DFT results

Task: estimate the r2SCAN+U and HSE06 result for CoInF6 (P-1).
Answer: εs 7.0

Q: What does r2SCAN and r2SCAN+rVV10 give for Ag2WS4 (P-42m)?
A: The εs is 5.3.

Task: estimate the r2SCAN and r2SCAN+rVV10 result for Cs3As2Cl9 (P-3m1).
Answer: εs 12.8

Task: estimate the r2SCAN and r2SCAN+rVV10 result for LiGaBr4 (P21/c).
Answer: εs 6.0

Task: estimate the r2SCAN and HSE06 result for T′-Pr2CuO4 (I4/mmm).
Answer: εs 16.2

Q: What does r2SCAN give for Mg2SiO4 (P-3m1)?
A: The εs is 7.5.
As measured, Mg2SiO4 (forsterite, Pnma) has a static permittivity of 6.4 (293 K).

Task: estimate the r2SCAN and r2SCAN+rVV10 result for PaCl5 (C2/c).
Answer: εs 6.9

Q: What does r2SCAN give for CuAlTeS (I212121)?
A: The εs is 9.4.

Q: What does r2SCAN and r2SCAN+rVV10 give for Mg2In2S5 (P-3m1)?
A: The εs is 11.1.

Q: What does r2SCAN give for Sr6BiAl(BO3)6 (R-3)?
A: The εs is 12.0.

Q: What does r2SCAN give for HgBeS2 (Cm)?
A: The εs is 14.4.

Task: estimate the r2SCAN and HSE06 result for KCrP2S7 (C2).
Answer: εs 9.6

Q: What does r2SCAN give for rock-salt SrO (Fm-3m)?
A: The εs is 17.0.
Experimentally, SrO (Fm-3m) has a static permittivity of 13.

Q: What does r2SCAN give for Cu2ZnSiTeS3 (Cm)?
A: The εs is 10.2.

Q: What does r2SCAN and HSE06 give for TcO2 (P21/c)?
A: The εs is 16.8.

Q: What does r2SCAN give for Zr(C2O4)(OH)2 (C2/c)?
A: The εs is 7.5.